Calculated properties

formula	case	method	remark	E_c,int from the path's maximum slope, forward direction [MV/cm]	intrinsic coercive field from the maximum slope of the switching path, backward [MV/cm]
polar orthorhombic (Pca21) HfO2 with Dy on 12.5% of the cation sites and compensating vacancies on 3.12% of the O sites	stress-free, one quasi-random Hf28Dy4O62 cell, uniform polarization reversal with oxygen crossing the cation planes, through Pbcm	PBEsol	the same calculation in r2SCAN+rVV10 missed its lab check; real films switch at far lower fields	22.7	29.3
w-GaN:Sc with Sc at 41.7% of cation sites	(0001) film, -1% biaxial strain, Ga₂₈Sc₂₀N₄₈ SQS cell, homogeneous polarization switching via the h-BN-like structure	r2SCAN+rVV10	this method missed its lab check; real films switch at far lower fields	25.0	24.9
Pca2_1 ZrO₂:Sc with 6.25% Sc on the cation sublattice and 1.56% compensating plus 1.56% uncompensated V_O on the O sublattice	cell relaxed to zero stress, single Zr₃₀Sc₂O₆₂ SQS, all units switched together through Pbcm, oxygen penetrating the cation planes	PBEsol	the same calculation in r2SCAN+rVV10 missed its lab check; real films switch at far lower fields	14.3	13.9
cerium-doped Hf₀.₂₅Zr₀.₇₅O₂ in the polar Pca2_1 phase, Ce on 6.25% of cation sites	cell relaxed to zero stress, single Zr₂₃Hf₇Ce₂O₆₄ SQS, all units switched together through Pbcm, oxygen penetrating the cation planes	r2SCAN+rVV10	this method missed its lab check; real films switch at far lower fields	14.1	14.0
Ca-doped polar orthorhombic ZrO₂ (Pca2₁) with Ca on 3.12% of cation sites and charge-compensating vacancies on 1.56% of O sites	Zr₃₁CaO₆₃ SQS (one configuration), (001) film strained biaxially by -3%, collective polarization reversal, anions crossing the cation planes, Pbcm-mediated	PBEsol	the same calculation in r2SCAN+rVV10 missed its lab check; real films switch at far lower fields	16.0	17.5
Pca2₁ HfO₂	(001) film, -2% biaxial strain, homogeneous switching via Pbcm with O crossing the cation planes	PBEsol	the same calculation in r2SCAN+rVV10 missed its lab check; real films switch at far lower fields	18.6	18.6
polar orthorhombic (Pca21) ZrO2 with Y on 6.25% of the cation sites and compensating vacancies on 1.56% of the O sites	(001) film at 0% biaxial strain, one quasi-random Zr30Y2O63 cell, uniform polarization reversal with oxygen crossing the cation planes, through Pbcm	PBEsol	the same calculation in r2SCAN+rVV10 missed its lab check; real films switch at far lower fields	15.6	15.0
Y,Si-codoped polar orthorhombic (Pca2_1) HfO₂ with Y on 6.25% and Si on 3.12% of the cation sites and compensating vacancies on 1.56% of the O sites	zero external stress, one special quasi-random Hf₂₉Y₂SiO₆₃ cell, domain-wall-free switching with interchange of the spacer and polar layers	PBEsol	the same calculation in r2SCAN+rVV10 missed its lab check; includes an atom's hop to another site; another path to the same state is lower; real films switch at far lower fields	16.3	12.0
polar orthorhombic (Pca21) Hf0.5Zr0.5O2 with Cd on 6.25% of the cation sites and compensating vacancies on 3.12% of the O sites	stress-free, one quasi-random Hf15Zr15Cd2O62 cell, uniform polarization reversal through the tetragonal structure	r2SCAN+rVV10	this method missed its lab check; real films switch at far lower fields	10.4	5.6
polar orthorhombic (Pca21) Hf0.5Zr0.5O2 with Ti on 6.25% of the cation sites	stress-free, one quasi-random Hf15Zr15Ti2O64 cell, uniform polarization reversal through the tetragonal structure	r2SCAN	the same calculation in r2SCAN+rVV10 missed its lab check; real films switch at far lower fields	11.5	13.4
w-Al₀.₆₇Sc₀.₃₃N:La with La at 8.33% of cation sites	(0001) film, 0% biaxial strain, Al₂₈Sc₁₆La₄N₄₈ SQS cell, homogeneous polarization switching via the h-BN-like structure	PBEsol	the same calculation in r2SCAN+rVV10 missed its lab check; real films switch at far lower fields	23.3	23.9
polar orthorhombic (Pca21) Hf0.5Zr0.5O2 with Gd on 6.25% of the cation sites and compensating vacancies on 1.56% of the O sites	(111) film at -3% biaxial strain, one quasi-random Hf15Zr15Gd2O63 cell, uniform polarization reversal with the polar and spacer layers swapping roles	r2SCAN+rVV10	this method missed its lab check; real films switch at far lower fields	8.6	5.5
(Zn, Si)-codoped w-GaN with Zn on 4.17% and Si on 4.17% of cation sites	no applied stress, one quasirandom Ga₄₄Zn₂Si₂N₄₈ supercell, single-domain homogeneous reversal by way of the h-BN-type structure	PBEsol	the same calculation in r2SCAN+rVV10 missed its lab check; real films switch at far lower fields	39.8	40.3
Y,Ti-codoped polar orthorhombic (Pca2_1) Hf₀.₅Zr₀.₅O₂ with Y on 6.25% and Ti on 3.12% of the cation sites and compensating vacancies on 1.56% of the O sites	zero external stress, one special quasi-random Zr₁₅Hf₁₄Y₂TiO₆₃ cell, domain-wall-free switching with interchange of the spacer and polar layers	LDA	the same calculation in r2SCAN+rVV10 missed its lab check; real films switch at far lower fields	8.1	7.3
Sc-doped polar orthorhombic Hf₀.₅Zr₀.₅O₂ (Pca2₁) with Sc on 6.25% of cation sites and charge-compensating vacancies on 1.56% of O sites	cell relaxed to zero stress, single Hf₁₅Zr₁₅Sc₂O₆₃ SQS, all units switched together through Pbcm, oxygen penetrating the cation planes	r2SCAN	the same calculation in r2SCAN+rVV10 missed its lab check; real films switch at far lower fields	17.5	17.2
La,Ge-codoped polar orthorhombic (Pca2_1) Hf₀.₅Zr₀.₅O₂ with La on 6.25% and Ge on 3.12% of the cation sites and compensating vacancies on 1.56% of the O sites	cell relaxed to zero stress, single Zr₁₅Hf₁₄La₂GeO₆₃ SQS, all units switched together through Pbcm, oxygen penetrating the cation planes	PBEsol	the same calculation in r2SCAN+rVV10 missed its lab check; real films switch at far lower fields	12.7	16.9
Ca- and Mo-codoped o-ZrO₂ (Pca2₁), Ca at 3.12% and Mo at 3.12% of the cation sublattice	cell relaxed to zero stress, single Zr₃₀CaMoO₆₄ SQS, all units switched together through Pbcm, oxygen penetrating the cation planes	r2SCAN	the same calculation in r2SCAN+rVV10 missed its lab check; real films switch at far lower fields	15.0	14.9
polar orthorhombic (Pca21) ZrO2 with In on 6.25% of the cation sites and compensating vacancies on 1.56% of the O sites	stress-free, one quasi-random Zr30In2O63 cell, uniform polarization reversal with oxygen crossing the cation planes, through Pbcm	r2SCAN	the same calculation in r2SCAN+rVV10 missed its lab check; real films switch at far lower fields	17.2	15.2
Mg-doped polar orthorhombic HfO₂ (Pca2₁) with Mg on 3.12% of cation sites and charge-compensating vacancies on 1.56% of O sites	Hf₃₁MgO₆₃ SQS (one configuration), (111) film strained biaxially by +3%, collective polarization reversal, anions crossing the cation planes, Pbcm-mediated	r2SCAN+rVV10	this method missed its lab check; real films switch at far lower fields	18.6	17.6
polar orthorhombic (Pca21) Hf0.5Zr0.5O2 with Gd on 12.5% of the cation sites and Ta on 12.5% of the cation sites	stress-free, one quasi-random Hf12Zr12Gd4Ta4O64 cell, uniform polarization reversal with oxygen crossing the cation planes, through Pbcm	PBEsol	the same calculation in r2SCAN+rVV10 missed its lab check; real films switch at far lower fields	15.7	16.5
titanium-doped ZrO₂ in the polar Pca2_1 phase, Ti on 6.25% of cation sites	Zr₃₀Ti₂O₆₄ SQS (one configuration), (111) film strained biaxially by 0%, collective polarization reversal, anions crossing the cation planes, Pbcm-mediated	r2SCAN+rVV10	this method missed its lab check; real films switch at far lower fields	12.7	13.1
polar orthorhombic (Pca21) HfO₂ with 6.25% Ce on the cation sites, the dopants filling adjacent cation planes in turn, normal to the b axis	Hf₃₀Ce₂O₆₄ cell, zero applied stress, homogeneous P reversal with polar → spacer and spacer → polar layer transformation	LDA	the same calculation in r2SCAN+rVV10 missed its lab check; another path to the same state is lower; real films switch at far lower fields	22.0	22.0
polar orthorhombic (Pca21) HfO2 with Ce on 12.5% of the cation sites, with the dopants clustered on neighbouring sites	stress-free, Hf28Ce4O64 cell, uniform polarization reversal with oxygen crossing the cation planes, through Pbcm	r2SCAN	the same calculation in r2SCAN+rVV10 missed its lab check; real films switch at far lower fields	18.3	18.3
polar orthorhombic (Pca21) ZrO2 with Pb on 3.12% of the cation sites and compensating vacancies on 1.56% of the O sites	stress-free, one quasi-random Zr31PbO63 cell, uniform polarization reversal with oxygen crossing the cation planes, through Pbcm	PBEsol	the same calculation in r2SCAN+rVV10 missed its lab check; real films switch at far lower fields	13.9	13.9
w-AlN:La with La at 16.7% of cation sites	(0001) film, +3% biaxial strain, Al₄₀La₈N₄₈ SQS cell, homogeneous polarization switching via the h-BN-like structure	r2SCAN+rVV10	this method missed its lab check; real films switch at far lower fields	26.2	25.2
polar orthorhombic (Pca21) ZrO2 with Sr on 3.12% of the cation sites and compensating vacancies on 1.56% of the O sites	(001) film at -1% biaxial strain, one quasi-random Zr31SrO63 cell, uniform polarization reversal with oxygen crossing the cation planes, through Pbcm	r2SCAN	the same calculation in r2SCAN+rVV10 missed its lab check; real films switch at far lower fields	15.4	15.4
Al,Y-codoped polar orthorhombic (Pca2_1) ZrO₂ with Al on 3.12% and Y on 3.12% of the cation sites and compensating vacancies on 1.56% of the O sites	cell relaxed to zero stress, single Zr₃₀AlYO₆₃ SQS, all units switched together through Pbcm, oxygen penetrating the cation planes	PBEsol	the same calculation in r2SCAN+rVV10 missed its lab check; real films switch at far lower fields	12.8	12.4
(Mg, Ti)-codoped w-AlN with Mg on 8.33% and Ti on 8.33% of cation sites	(0001) film, 0% biaxial strain, Al₄₀Mg₄Ti₄N₄₈ SQS cell, homogeneous polarization switching via the h-BN-like structure	PBEsol	the same calculation in r2SCAN+rVV10 missed its lab check; real films switch at far lower fields	27.2	26.1
Gd- and Ta-codoped o-HfO₂ (Pca2₁), Gd at 3.12% and Ta at 3.12% of the cation sublattice	zero external stress, one special quasi-random Hf₃₀GdTaO₆₄ cell, domain-wall-free switching with interchange of the spacer and polar layers	r2SCAN+rVV10	this method missed its lab check; another path to the same state is lower; real films switch at far lower fields	15.5	16.2
w-GaN:Y with Y at 8.33% of cation sites	(0001) film, -1% biaxial strain, Ga₄₄Y₄N₄₈ SQS cell, homogeneous polarization switching via the h-BN-like structure	PBEsol	the same calculation in r2SCAN+rVV10 missed its lab check; real films switch at far lower fields	42.6	42.6
wurtzite GaN with Lu on 16.7% of the cation sites	(0001) film at +1% biaxial strain, one quasi-random Ga40Lu8N48 cell, uniform polarization reversal through the layered hexagonal structure	r2SCAN+rVV10	this method missed its lab check; real films switch at far lower fields	33.3	33.6
polar orthorhombic (Pca21) Hf0.5Zr0.5O2 with Gd on 6.25% of the cation sites and Ta on 6.25% of the cation sites	stress-free, one quasi-random Hf14Zr14Gd2Ta2O64 cell, uniform polarization reversal with the polar and spacer layers swapping roles	PBEsol	the same calculation in r2SCAN+rVV10 missed its lab check; another path to the same state is lower; real films switch at far lower fields	13.5	14.0